Computed values

RaYAgSe3 [Cmcm] was studied in r²SCAN+rVV10, where its average Bader volume per Ag atom equals 20.3 Å3, its average Bader volume per Ra atom equals 30.5 Å3, its average Bader volume per Y atom equals 15.3 Å3 and its average Bader volume per Se atom equals 33.1 Å3. Within r2SCAN meta-GGA, Ca2Ir4Ge3As [P-4m2] is found to have a N(EF) of 0.41 per eV per atom. K2HfCl2F4 [C2/m] was studied in r²SCAN shifted to the HSE06 gap, where its zero-frequency electronic refractive index equals 1.56, its high-frequency dielectric constant equals 2.42, its n at 589 nm equals 1.57, its Δn (long-wavelength limit) equals 0.080, its optical birefringence at 589 nm equals 0.087 and its Abbe number Vd equals 59. C9H8Cl3NO2 [P-1] was studied in r²SCAN+rVV10, where its me* equals 4.00 mₑ. HfCoPdZn [F-43m] was studied in r2SCAN meta-GGA, where its 11 component of the elastic stiffness tensor in Voigt notation equals 204 GPa, its 12 component of the elastic stiffness tensor in Voigt notation equals 134 GPa and its 44 component of the elastic stiffness tensor in Voigt notation equals 80.9 GPa. Within r2SCAN meta-GGA, La2Ir3Pd2B4 [Fmmm] is found to have a CIELAB lightness L* of 72, a color coordinate a* of 1, a CIELAB b* of 7 and a metric chroma C*ab of 7. Y2Hf5Ir3 [Cmc2_1] was studied in r2SCAN meta-GGA, where its average Bader volume per Y atom equals 16.3 Å3, its average Bader volume per Hf atom equals 17.0 Å3 and its average Bader volume per Ir atom equals 32.5 Å3. Within r2SCAN meta-GGA, Heusler ScPd2Sn [Fm-3m] is found to have a 11 component of the elastic stiffness tensor in Voigt notation of 160 GPa, a 12 component of the elastic stiffness tensor in Voigt notation of 126 GPa and a 44 component of the elastic stiffness tensor in Voigt notation of 63.8 GPa.